{"compound": "gaseous GaH2Me", "system": "name: dihydrido(methyl)gallium", "method": "ωB97M-V//ωB97X-D3(BJ)", "IP_vert [eV]": 10.40}
{"compound": "gaseous GaCl2", "system": "name: gallium dichloride", "method": "B2GP-PLYP-D3(BJ)//ωB97X-D3(BJ)", "remark": "not checked against measurements", "IP_vert [eV]": 9.28, "ionization energy (adiabatic) [eV]": 8.11, "vertical first electron affinity [eV]": 2.37, "electron affinity (adiabatic) [eV]": 3.03, "vertical detachment energy of the anion [eV]": 3.60}
{"compound": "gaseous AsH(vinyl)", "system": "name: hydrido(vinyl)arsenic", "method": "B2GP-PLYP-D3(BJ)//ωB97X-D3(BJ)", "remark": "not checked against measurements", "IP_vert [eV]": 8.07, "ionization energy (adiabatic) [eV]": 8.04, "vertical first electron affinity [eV]": 1.13, "electron affinity (adiabatic) [eV]": 1.22, "vertical detachment energy of the anion [eV]": 1.23}
{"compound": "gaseous Hf(OMe)4(CO)", "system": "name: carbonyltetramethoxohafnium", "method": "PBE0-D3(BJ)//ωB97X-D3(BJ)", "remark": "not checked against measurements", "IP_vert [eV]": 8.95, "ionization energy (adiabatic) [eV]": 8.49, "electron affinity (adiabatic) [eV]": 0.55, "vertical detachment energy of the anion [eV]": 1.80}